Computed values

amorphous SiO2 with 4.1 OH per nm², reaction O-[C4H12NSi]* + Hf(MeCp)2Me2 → O-Hf(MeCp)2Me* + [C4H12NSi]Me (Hf(MeCp)2Me2 = dimethylbis(methylcyclopentadienyl)hafnium) at a full inhibitor layer of bis(dimethylamino)dimethylsilane (bound by SiMe2(NMe2)2 + H* → SiC4H12N* + C2H7N; 2.1 per nm²), 1.45 nm² cell, gas at 10 Pa by transition-state theory on ωB97M-V//r2SCAN+rVV10 (remark: not checked against measurements; a higher saddle may lie on the way; from a constrained structure, not a true saddle; one patch of a glass that a learned potential made; the slab has a lower form; with estimated vibrations) => log10 of the surface reaction rate constant relative to the adsorbed state, k in s⁻¹, T = 250 °C -15.5
a-Si3N4 with 4.3 NH2/nm² and 4.3 NH/nm², reaction Mo(CO)6 → MoC6O6(NH2)* (in which the surface's Si-N bond parts, with what it took from the surface in brackets) at a full inhibitor layer of acetic acid (bound by AcOH + NH2* → C2H3O2* + NH3; 4.3 per nm²), lateral cell area 1.16 nm², under 10 Pa of gas by transition-state theory on optB88-vdW//r2SCAN+rVV10 (remark: not checked against measurements; its edge-sharing tetrahedra may be unusually reactive; one patch of a glass that a learned potential made; the slab has a lower form; with estimated vibrations) => log10 of the surface reaction rate constant relative to the adsorbed state, k in s⁻¹, T = 250 °C -4.3
a-Al2O3 (7.2 OH/nm²), reaction W(CO)6 → W(CO)5* + CO at a full inhibitor layer of aniline (bound by aniline + OH* → C6H6N* + H2O; 4.5 per nm²), lateral cell area 1.11 nm², under 10 Pa of gas by transition-state theory on HSE06-D3(BJ)//r2SCAN+rVV10 (remark: not checked against measurements; from a constrained structure, not a true saddle; one patch of a glass that a learned potential made; the slab has a lower form; with estimated vibrations) => log10 of the surface reaction rate constant relative to the adsorbed state, k in s⁻¹, T = 250 °C -61.3